Calculated properties

## monoclinic HfO2 (space group P21/c), interstitial Rh, net spin 1 μB at charge +4 and 0 μB at charge +3
DD-r2SCAN + one-dimensional multiphonon theory with HSE06 coupling results
remark: an unsure charge correction; the host also self-traps holes; the repulsion is overstated; such values missed their lab check badly, and real capture can be far faster
hole capture cross section by direct multiphonon emission at room temperature for the defect in charge state +3: 6e-22 cm²

## P21/c-phase Hf0.5Zr0.5O2 with 12.5% of cation sites La, 6.25% of cation sites Ge and 3.12% of O sites vacant to compensate charge, fully relaxed, single Hf13Zr13La4Ge2O62 SQS
LDA results
remark: not checked against measurements
energy referenced to the polar Pca21 structure: 7.7 meV per formula unit

## Na2Au (space group I4/mcm), r2SCAN structure
LAK results
resistivity–mean free path product for transport along a, constant-λ approximation: 24.9 ×10⁻¹⁶ Ω m²
resistivity–mean free path product for transport along c, constant-λ approximation: 9.02 ×10⁻¹⁶ Ω m²
ratio λ/⟨σ⟩ of mean free path to direction-averaged conductivity (constant λ): 15.7 ×10⁻¹⁶ Ω m²

## amorphous phase of InGaZnO4 (3 K/ps quench), hydroxyl's O at interstitial H (charge -1; with two electrons trapped on metals)
HSE06 on r2SCAN geometries results
remark: such values missed their lab check; a learned potential made the glass; some sites may ionize in a larger cell; some sites aren't minima in HSE06; most sites include a lasting rearrangement of the glass; most sites are probably less stable than at charge +1
mean magnitude of the ¹⁷O quadrupolar coupling constant C_Q over the 4 sites coordinated by 1 In and 1 Ga: 6.49 MHz
mean magnitude of the ¹⁷O quadrupolar coupling constant C_Q over the 3 sites coordinated by 1 In and 1 Zn: 5.73 MHz
mean magnitude of the ¹⁷O quadrupolar coupling constant C_Q over the 3 sites coordinated by 1 In and 2 Zn: 4.99 MHz

## fragmentation of an isolated PH2(SiH3) molecule into PH2⁻ and SiH3 upon electron attachment
B2GP-PLYP-D3(BJ)//ωB97X-D3(BJ) results
remark: not checked against measurements
Eth (thermochemical, 0 K): 1.85 eV

## gaseous RhOCl2⁻, triplet, anion of: dichlorooxorhodium
r2SCAN-D4//ωB97X-D3(BJ) results
remark: the singlet is spin-contaminated, so the true gap is probably about twice this
electronic energy of the singlet state with respect to the triplet state: 0.26 eV

## cleavage of the Si–Si bond in the Si cluster model Si(OH)2F-SiH3 by aqueous HF2⁻, 3 added explicit waters, c(etchant) = 1 mol/L, along the associative path
ωB97M-V/SMD//B3LYP-D4 results
remark: this method missed its lab check
complexation free energy at 25 °C (reactant complex minus separated reactants): 10.0 kJ mol⁻¹
Gibbs free energy of the first transition state (Si-F bond formation) relative to the separated reactants at 25 °C: 22.7 kJ mol⁻¹
relative Gibbs energy of intermediate 1 (adduct, 25 °C, separated reactants = 0): 7.9 kJ mol⁻¹
G_rel of the second TS (Si–Si bond rupture, 25 °C, zero at the isolated reactants): 62.3 kJ mol⁻¹
ΔG of the second intermediate vs. separated reactants (bond broken, new group bound to the center, 25 °C): 38.1 kJ mol⁻¹
ΔG of the product complex vs. separated reactants (25 °C): -129.2 kJ mol⁻¹

## clean MgO(100), C atom (bonded to O and W, and to O of the surface) of intact adsorbed W(CO)6, coverage = 0.71/nm2
HSE06 ΔSCF on r2SCAN+rVV10 geometries results
remark: its lab check passed, but had no case like this; less sure, as electrons probably drifted into a level that the hole pulls down
C 1s XPS binding energy referred to the vacuum level of the surface before adsorption and calibrated to a single measured peak: 291.76 eV

## decomposition of adsorbed (CH3)2NNH2 to adsorbed N(CH3)2 and adsorbed NH2 on N/Ti-terminated TiN(100)
optB88-vdW//rev-vdW-DF2 results
remark: not checked against measurements
energy change of the surface reaction, each species adsorbed on its own: -1.46 eV

## HCl-modified wurtzite ZnO(10-10) (4.5 molecules/nm² adsorbed on the clean surface), 1.34 nm² slab cell
r2SCAN+rVV10 results
remark: from a provisional projection
mean ICOHP of the intact Zn–O back bonds before modification, for surface Zn bonded to 1 Cl of the added atoms: -2.41 eV
average Zn-O back-bond ICOHP after surface modification (unbroken bonds, surface Zn with 1 added Cl): -1.88 eV

## the gas-phase dissociative ionization e⁻ + MgCl(OEt) → MgCl⁺ + OEt + 2 e⁻
B2GP-PLYP-D3(BJ)//ωB97X-D3(BJ) results
remark: not checked against measurements; a structure keeps a stray imaginary mode
Eth (thermochemical, 0 K): 11.78 eV

## single O_Al defect 2.9 Å beneath the Al-terminated NiAl(100) surface, structural relaxation displaces oxygen from the site
rev-vdW-DF2 results
remark: run without spin, though it may be magnetic; metastable, as a structure with a displaced host atom lies lower
O height above the topmost atoms of the clean surface: -2.48 Å
off-centre displacement of the oxygen atom: 1.57 Å
shortest d(O–Al): 1.87 Å
shortest d(O–Ni): 2.07 Å
Bader charge on O: -1.59 e
Δr_max (host atoms): 1.13 Å

## w-GaN with a 180° domain wall on (11-20), armchair inversion domain boundary, +3% biaxial strain perpendicular to the c axis
r2SCAN+rVV10 results
Ga mean bond length (domain interior): 1.974 Å
⟨d(Ga)⟩ at the DW: 1.971 Å
mean bond length of Ga at the moving wall's transition state: 1.985 Å

## Ta(CH3O)4 adsorbed on Al-terminated Al3Ta(110)
rev-vdW-DF2 results
adsorbate net charge from Bader charge analysis: -1.69 e
work function change upon adsorption at one adsorbate per 1.4 nm²: -1.30 eV
highest harmonic vibrational frequency of the adsorbate: 3000 cm-1

## silanol-terminated SiO2 (α-cristobalite, (101) face) with 4.9 single ≡Si–OH sites per nm², N atom (in C6H19HfN4; bonded to H, N and Hf; accepting an H bond from O) of the adsorbed product of the step O-Hf(NEtMe)3* + N2H4 → O-Hf(NEtMe)2(NHNH2)* + HNEtMe (earlier: Hf(NEtMe)4 binds at O-H and loses NEtMe as HNEtMe), coverage = 0.61/nm2
HSE06 ΔSCF on r2SCAN+rVV10 geometries results
remark: not checked against measurements; the product may have lower forms
ΔBE(N 1s) vs. N bonded to 2 H and N in N2H4(g): -1.39 eV

## Σ65 (11 3 0)[001] symmetric tilt grain boundary in bcc Mo
r2SCAN results
remark: this method missed its lab check
grain boundary formation energy: 2.139 J m⁻²
excess volume per area, ΔV/A: 0.25 Å

## Si(001)-2×1 without spectator adsorbates, band of the Ge-Si stretch of SiH bonded to Ge and two Si (mixed with the motion of the slab's own bonds; one mode per cell) at the reacting site after the step SiH2* → SiH* + H* (bridging neighbouring atoms of two dimers in one row (Si and Ge)), 2.4 nm² per periodic cell
rev-vdW-DF2 results
remark: the product may have lower forms
avg. bond length (stretching bonds): 2.440 Å

## gaseous N,N'-di-tert-butylacetamidine (HtBu-amd), C atom (bonded to N and 3 C; C-N 1.47 Å, C-C 1.53 Å), isolated, in vacuum
RPBE ΔSCF on r2SCAN+rVV10 geometries results
C 1s XPS binding energy on the vacuum scale with single-line experimental calibration: 291.37 eV
ΔEB(C 1s) relative to C bound to 4 H in CH4(g): 0.53 eV

## amorphous Al2O3 with a surface OH density of 7.2 nm⁻², surface Al atom (bonded to 5 O, and to O of the adsorbate; 2.0 Å below the adsorbate-free surface's top heavy atom) beside intact adsorbed iPrOH, coverage = 0.90/nm2
PBEsol ΔSCF on r2SCAN+rVV10 geometries results
remark: one small patch, and a learned potential made the glass; the surface is metastable, as it has a lower form
XPS chemical shift of Al 2p3/2 from the substrate component: 0.67 eV

## the aqueous cleavage of the Si-Si bond of Si(OH)3-SiH3 (a cluster model of silicon) by F⁻, 6 further explicit waters, etchant at 1 mol/L, associative path
ωB97M-V/C-PCM//B3LYP-D4 results
remark: this method missed its lab check
Gibbs free energy barrier at 25 °C (largest rise from the reactants or any preceding minimum): 39.6 kJ mol⁻¹
decadic logarithm of the Eyring–Polanyi rate per bond in s⁻¹ at 25 °C with etchant at 1 mol dm⁻³: 5.9

## Al(C2H5)3 adsorbed on Al-terminated θ-CuAl2(001) precovered with 2.2 dmap per nm², 1.83 nm² cell, dmap: 1-dimethylamino-2-propoxide
optB88-vdW//rev-vdW-DF2 results
remark: the same calculation in rev-vdW-DF2 missed its lab check on clean surfaces; the surface itself rearranges; it may split as it lands; the clean surface's cell may differ in width; it binds differently on the clean surface
ΔΔE_ads vs. clean surface (positive = weaker binding): 0.02 eV

## cubic rocksalt (B1) ZnO with lithium and indium substituting 8.33% and 8.33% of the cations, respectively, fully relaxed, single Zn40Li4In4O48 SQS
HSE06 on r2SCAN+rVV10 geometries results
remark: this method missed its lab check
computed band gap (counting any defect levels): 2.74 eV

## gaseous CoF2(OH)⁻, quartet, anion of: difluoro(hydroxo)cobalt
ωB97X-D3(BJ) results
E_ZPE: 0.416 eV
min. harmonic vib. freq.: 116 cm-1
highest harmonic vibrational frequency: 3915 cm-1

## CoSi2 (space group Fm-3m), interstitial P
r2SCAN results
remark: a host atom left its site as it relaxed
ΔV_rel, 192-site supercell: 14.4 Å3
separation between the defect atom and its nearest Co neighbour: 2.11 Å
Bader charge on the P point-defect atom: -1.43 e